crystal, system, theory, highest occupied orbital energy (0.25 Å apart) [eV], highest occupied orbital energy (0.3 Å apart) [eV], highest occupied orbital energy (0.35 Å apart) [eV], highest occupied orbital energy (0.4 Å apart) [eV], highest occupied orbital energy (0.45 Å apart) [eV], highest occupied orbital energy (0.5 Å apart) [eV]
free pair of neutral hydrogen and potassium atoms, lowest-energy electronic solution found, scalar-relativistic r2SCAN, -2.59, -2.88, -2.85, -2.87, -2.89, -2.90